First-principles data

| compound | system | method | remark | log10(kd/s⁻¹) for desorption at 200 °C | log10(kd/s⁻¹) for desorption at 300 °C | log10(kd/s⁻¹) for desorption at 400 °C |
|---|---|---|---|---|---|---|
| CH3CH(CH3)CH3* on Al-terminated NiAl(100) | - | detailed balance with unit sticking on optB88-vdW//rev-vdW-DF2 | the same calculation in rev-vdW-DF2 missed its lab check on binding energies | 10.7 | 11.4 | 11.8 |
| Hacac adsorbed on Al-terminated Ni2Al3(10-11) | Hacac: acetylacetone (enol) | detailed balance with unit sticking on rev-vdW-DF2 | this method missed its lab check on binding energies | -10.0 | -4.9 | -1.3 |
| Al(CH3)ClI adsorbed on the Al/Cu-terminated (101) surface of θ-CuAl2 | - | detailed balance with unit sticking on r²SCAN+rVV10//rev-vdW-DF2 | the same calculation in rev-vdW-DF2 missed its lab check on binding energies | -1.2 | 2.0 | 4.2 |
| CH3NCH2 on the Al/Ru-terminated (110) surface of RuAl | - | detailed balance with unit sticking on r²SCAN+rVV10//rev-vdW-DF2 | the same calculation in rev-vdW-DF2 missed its lab check on binding energies; the slab's lower magnetic state isn't used | -4.8 | -0.8 | 1.9 |